First-principles data

With HSE06 (with PBE's spin-orbit coupling added), we obtain for zinc telluride (gap: HSE06, wavelength: 589, thickness: 500) a calculated direct–fundamental bandgap difference ΔEg with spin-orbit coupling (SOC) of 0.00 eV.
Calculations on Cs2PtI6 [Fm-3m] (gap: HSE06, wavelength: 589, thickness: 500) with HSE06 (with PBE's spin-orbit coupling added) yield a calculated direct–fundamental bandgap difference ΔEg with spin-orbit coupling (SOC) of 0.18 eV.
With HSE06 (with PBE's spin-orbit coupling added), we obtain for Cs2KBiBr6 [I4/m] (gap: HSE06, wavelength: 805, thickness: 500) a calculated direct–fundamental bandgap difference ΔEg with spin-orbit coupling (SOC) of 0.00 eV.
Calculations on NbI3Br [P21/c] (gap: HSE06, wavelength: 589, thickness: 500) with HSE06 (with PBE's spin-orbit coupling added) yield a calculated direct–fundamental bandgap difference ΔEg with spin-orbit coupling (SOC) of 0.15 eV.
Calculations on Rb2Ag(CN)2 [P-1] (gap: HSE06, wavelength: 589, thickness: 500) with HSE06 (with PBE's spin-orbit coupling added) yield a calculated direct–fundamental bandgap difference ΔEg with spin-orbit coupling (SOC) of 0.04 eV.